{"compound": "B-Nb2O5", "system": "Ge(Nb) center, 1 in 8", "method": "HSE", "unit-cell parameter a [angstrom]": 12.74, "lattice constant b [angstrom]": 4.861, "lattice constant c [angstrom]": 5.515, "⟨d⟩ from the doped site to its 6 NNs [angstrom]": 1.901, "volume change per atom [%]": -1.454}
{"compound": "IrSi", "space_group": "P21/c", "system": "(100) surface, 16.8 Å film", "method": "HSE", "density of electronic states g(E) within roughly 0.2 eV on either side of the Fermi level [states/eV per atom]": 0.194}